First-principles data

crystal  space group  case  method  remark  result
RhNbO4  Cmmm  -  DFT (r2SCAN)  -  enthalpy of formation -2.0 eV per atom
Ga$_2$LiSbSe$_2$  P6$_3$mc, no. 186  -  r2SCAN+rVV10  -  mass density 4.70 g/cm^3; E$_{compound}$ − E$_{competing}$ phases 12 meV per atom; E$_{coh}$ per atom 3.40 eV per atom
LiSc2I2Br  I4/mmm  -  r2SCAN+rVV10  -  magnetic moment 0.0 μB/atom
TaTi$_4$N$_6$  C2/m, no. 12  He$_{\mathrm{i}}$  DFT (r2SCAN)  -  net cell magnetic moment change ΔM for one added He atom 0.00 μ_B
Ti$_8$Ga$_8$O$_{27}$S  P1, no. 1  -  hybrid DFT (HSE06)  -  average volume per atom 13 Å³/atom
In$_6$Hg$_3$AuAg$_{18}$ (001)  C2/m, no. 12  -  RPBE  relaxed again to a c axis 12% longer than its try's  RPBE adsorption energy of S 0.62 eV
V$_7$Li$_2$Si$_4$S$_{16}$  P1, no. 1  gap: HSE06, wavelength: 589, thickness: 500  an independent-particle absorption spectrum (r2SCAN+rVV10, shifted to HSE06's gap)  -  calculated offset of the absorption edge above E$_g$ 0.33 eV; refractive index at 589 nm 2.58; birefringence (λ = 589 nm) 0.095
MoB$_6$O$_{12}$  R$\bar{3}$, no. 148  -  r2SCAN+rVV10  -  enthalpy of formation -2.4 eV per atom
Ta$_2$MnCu$_3$Rb$_6$Se$_4$S$_8$  Fddd, no. 70  neutral V$_{\mathrm{Cu}}$  DFT (r2SCAN)  -  net moment change per monovacancy (ΔM$_{vac}$) 0.26 μ_B
Zr$_2$Hf (111)  Cmcm, no. 63  -  DFT (r2SCAN)  -  work function φ 3.4 eV
Hg10TiGe4Te20  I-4  (100) surface  r2SCAN+rVV10  -  surface energy σ 0.4 J m⁻²
GdNaGe$_{38}$Te$_8$Se$_{32}$  P1, no. 1  -  DFT (r2SCAN)  the magnetic order is undecided  magnetic moment 0.1 μB/atom
InMg$_2$AgS$_4$ (11$\bar{1}$)  Cm, no. 8  -  DFT (r2SCAN)  -  surface energy σ 0.5 J m⁻²
PdCe4O9(133) surface  Fmmm, #69  -  DFT (r2SCAN)  with the H2O split  H$_2$O adsorption energy at a metal or metalloid cation site -1.52 eV; relative energy of adsorption ΔE$_{ad}$(H$_2$O) − ΔE$_{ad}$(NH$_3$) at a surface metal or metalloid ion 0.40 eV
tantalum oxide triiodide (102)  P2$_1$/m, no. 11  -  r2SCAN+rVV10  -  surface energy σ 0.1 J m⁻²
SrSnF6  R-3  (11-20) surface, against: CdTe  band alignment (HSE06, as a correction to r2SCAN+rVV10)  -  HSE06 conduction band offset relative to CdTe for the most stable surface 0.11 eV; HSE06 valence band offset (hole barrier) from CdTe at the most stable surface 5.65 eV; HSE06 limiting barrier height for carriers from CdTe 0.11 eV
Pd13Tl2  Fmmm  (001) surface  PET-MAD  -  adsorption energy of intact H$_2$O from a machine-learned potential, with geometries optimized by the same potential -0.47 eV
ZnBi$_2$O$_4$  P4$_2$/mbc, no. 135  -  DFT (r2SCAN)  -  enthalpy of formation -1.3 eV per atom
Cs$_2$C$_{14}$Te$_3$  P$\bar{1}$, no. 2  -  r2SCAN+rVV10  -  incompressibility 58 GPa
AgAu2Sc2InO6  C2/m  -  G0W0@r2SCAN (with r2SCAN's spin-orbit coupling added)  -  calculated spin-orbit-corrected G0W0 minimum direct gap 3.68 eV; calculated difference between the direct and fundamental band gaps (G0W0+SOC) 0.83 eV
Re$_2$ZnN$_4$  Pbcm, no. 57  -  DFT (r2SCAN)  -  calculated VBM–CBM gap 0.5 eV
Si$_{31}$P$_2$Se$_{32}$S$_{31}$  P1, no. 1  -  vdW-DF3-opt2  -  mass density 3.15 g/cm^3; E$_{compound}$ − E$_{competing}$ phases 31 meV per atom
BeOs$_3$Y$_2$Si$_4$  P$\bar{4}$m2, no. 115  -  DFT (r2SCAN)  -  average volume per atom 16 Å³/atom
Pd$_3$Ni$_3$Mo$_2$W  Pmmn, no. 59  -  DFT (r2SCAN)  -  enthalpy of formation 0.0 eV per atom